Computed values

- a-HfO2 with a surface OH coverage of 6.7 per nm², reaction HfCl4 → HfCl3* + Cl* at a full inhibitor layer of butyl(dimethylamino)dimethylsilane (bound by SiMe2(nBu)(NMe2) + H* → SiC6H15* + C2H7N; 2.5 per nm²), lateral cell area 1.19 nm², under 10 Pa of gas: transition-state theory on ωB97M-V//r2SCAN+rVV10 (remark: not checked against measurements; from a constrained structure, not a true saddle; in the adsorbed product the ligand only bridges to the surface; one patch of a glass that a learned potential made; other bonds change too; the top may be a constrained point on the way into the layer; the top of the way in, as none of the reaction's own was located; with estimated vibrations) log10 of the reverse rate constant in s⁻¹ (250 °C) -11.8
- bare Cu(111), reaction Ru(EtCp)2 → C14H17Ru* + H* (by C-H scission; Ru(EtCp)2 = bis(ethylcyclopentadienyl)ruthenium) at a full inhibitor layer of butanoic acid (bound by nPrCOOH → C4H7O2* + ½ H2; 6.1 per nm²), less one molecule per cell,, 1.48 nm² cell, gas at 10 Pa: transition-state theory on optB88-vdW//r2SCAN+rVV10 (remark: not checked against measurements; an unconfirmed saddle; the inhibitors move aside, over an unknown barrier; with estimated vibrations) Arrhenius activation energy of the reaction from the adsorbed state (250 °C) 2.17 eV, log10 of the rate constant of the reaction from the adsorbed state in s⁻¹ (250 °C) -7.0, log10 of the reverse rate constant in s⁻¹ (250 °C) 9.4, log10 of the reaction probability per collision (250 °C) -19.1
- clean TiN(100) surface, reaction MoCl5 → MoCl4* + Cl* at a full inhibitor layer of benzoic acid (bound by PhCOOH → C7H5O2* + ½ H2; 5.6 per nm²), lateral cell area 1.78 nm², under 10 Pa of gas: transition-state theory on rev-vdW-DF2//r2SCAN+rVV10 (remark: not checked against measurements; a surface atom is drawn up, over an unknown barrier; each molecule is taken to wait as the bound ion; from a constrained structure, not a true saddle; the adsorbed precursor is ionized, so this holds only at about one per cell; the final products' energy is unknown; with estimated vibrations) log10 of the net rate per site in s⁻¹, ignoring competing reactions (250 °C) -50.2, log10 of the net rate per site in s⁻¹, ignoring competing reactions (400 °C) -38.1, log10 of the net rate per site in s⁻¹, ignoring competing reactions (550 °C) -31.6
- a-SiO2 with a surface OH coverage of 4.1 per nm², reaction O-H* + Co(iPr-amd)2 → O-Co(iPr-amd)* + HiPr-amd (Co(iPr-amd)2 = bis(N,N'-diisopropylacetamidinato)cobalt), 1.45 nm² of surface per supercell: rev-vdW-DF2//r2SCAN+rVV10 (remark: not checked against measurements; its electronic state is in doubt; one patch of a glass that a learned potential made; the slab has a lower form) reaction energy (from the separated reactants to the separated products) -0.37 eV
- amorphous WO3 slab with a surface OH density of 4.1 per nm², modeling the native oxide on tungsten, reaction MoO2(acac)2 → MoO2(acac)* + acac* (MoO2(acac)2 = bis(acetylacetonato)dioxomolybdenum), lateral cell area 1.46 nm², under 10 Pa of gas: transition-state theory on HSE06-D3(BJ)//r2SCAN+rVV10 (remark: r2SCAN+rVV10 missed its lab check on sticking probabilities; a higher saddle may lie on the way; an approximate top, which may be no true saddle; one patch of a glass that a learned potential made; with estimated vibrations) Arrhenius activation energy of the reaction from the adsorbed state (250 °C) 0.78 eV, log10 of the rate constant of the reaction from the adsorbed state in s⁻¹ (250 °C) 4.8, log10 of the reverse rate constant in s⁻¹ (250 °C) 3.8, log10 of the forward rate per site in s⁻¹, ignoring the reverse reaction (250 °C) 2.8
- bare Ru(0001), reaction Ru(tmm)(CO)3 → C7H5O3Ru* + H* (by C-H scission; Ru(tmm)(CO)3 = tricarbonyl(trimethylenemethane)ruthenium) at a full inhibitor layer of phenol (bound by phenol → C6H5O* + ½ H2; 2.5 per nm²), 1.57 nm² cell, gas at 10 Pa: transition-state theory on optB88-vdW//r2SCAN+rVV10 (remark: not checked against measurements; assumes that the H is carried off; with estimated vibrations) log10 of the net rate per site in s⁻¹, ignoring competing reactions (150 °C) -21.8, log10 of the net rate per site in s⁻¹, ignoring competing reactions (250 °C) -17.9, log10 of the net rate per site in s⁻¹, ignoring competing reactions (350 °C) -15.2
- β-Si3N4(0001) with 6.0 OH and 6.0 NH per nm², carrying the product of O-H* + Mo(NtBu)2(NMe2)2 → O-Mo(NtBu)2(NMe2)* + HNMe2, reaction Mo(NtBu)2(NMe2)* + H2 → MoH(NtBu)2* + HNMe2, lateral cell area 1.50 nm², under 10 Pa of gas: transition-state theory on rev-vdW-DF2//r2SCAN+rVV10 (remark: not checked against measurements; the adsorbed and transition states count from slightly different forms of the surface; the precursor's own reaction is doubtful; the reference surface relaxed to a lower form; the slab has a lower form) log10 of the net rate per site in s⁻¹, ignoring competing reactions (150 °C) -14.7, log10 of the net rate per site in s⁻¹, ignoring competing reactions (250 °C) -11.4, log10 of the net rate per site in s⁻¹, ignoring competing reactions (350 °C) -9.1, log10 of the net rate per site in s⁻¹, ignoring competing reactions (450 °C) -7.5
- Ge(100) (2×1) reconstructed surface with every dimer atom capped by one H, reaction Ge-H* + HfCl4 → Ge-HfCl3* + HCl, 1.28 nm² of surface per supercell: rev-vdW-DF2//r2SCAN+rVV10 (remark: r2SCAN+rVV10 missed its lab check on barriers) activation barrier (from the adsorbed state) 1.40 eV, transition-state energy (relative to the separated reactants) 0.94 eV
- bare W(110) surface, reaction [C4H9S]* + SiH2(NEt2)2 → NEt2* + [C4H9S]SiH2(NEt2) (SiH2(NEt2)2 = bis(diethylamino)silane) at a full inhibitor layer of butanethiol (bound by BuSH → C4H9S* + ½ H2; 6.1 per nm²), 1.48 nm² of surface per supercell: r2SCAN+rVV10 (remark: not checked against measurements; from a constrained structure, not a true saddle) transition-state energy (relative to the separated reactants) 8.77 eV, activation barrier (from the adsorbed state) 9.24 eV
- a-TiO2 with a surface OH coverage of 4.1 per nm², reaction O-H* + HfCl4 → O-HfCl3* + HCl at a full inhibitor layer of trimethoxy(propyl)silane (bound by Si(nPr)(OMe)3 + H* → SiC5H13O2* + CH4O; 2.0 per nm²), lateral cell area 1.46 nm², under 10 Pa of gas: transition-state theory on optB88-vdW//r2SCAN+rVV10 (remark: not checked against measurements; from a constrained structure, not a true saddle; one patch of a glass that a learned potential made; the rate leaves out the wait in a deeper state, so may be far too fast; the top may be a constrained point on the way into the layer; with estimated vibrations) log10 of the net rate per site in s⁻¹, ignoring competing reactions (250 °C) 4.0, log10 of the net rate per site in s⁻¹, ignoring competing reactions (350 °C) 3.8
- hydrogen-passivated Si0.5Ge0.5(100)-(2×1) surface with a single H on every dimer atom, reaction Si-H* + RuCp2 → Si-Ru(C5H5)* + CpH (with further changes of bonds; RuCp2 = bis(cyclopentadienyl)ruthenium), lateral cell area 1.22 nm², under 10 Pa of gas: transition-state theory on rev-vdW-DF2//r2SCAN+rVV10 (remark: this method missed its lab check on sticking probabilities; one random arrangement of the alloy) Arrhenius activation energy of the reaction from the adsorbed state (250 °C) 1.64 eV, log10 of the rate constant of the reaction from the adsorbed state in s⁻¹ (250 °C) -3.0, log10 of the reverse rate constant in s⁻¹ (250 °C) 12.4, log10 of the reaction probability per collision (250 °C) -15.2
- a-InGaZnO4 with a surface OH coverage of 6.9 per nm², reaction O-H* + MoOCl4 → O-MoOCl3* + HCl, lateral cell area 1.16 nm², under 10 Pa of gas: transition-state theory on HSE06-D3(BJ)//r2SCAN+rVV10 (remark: r2SCAN+rVV10 missed its lab check on sticking probabilities; a higher saddle may lie on the way; an unconfirmed saddle; from a constrained structure, not a true saddle; one patch of a glass that a learned potential made; the slab has a lower form; with estimated vibrations) log10 of the reaction probability per collision (250 °C) 0.0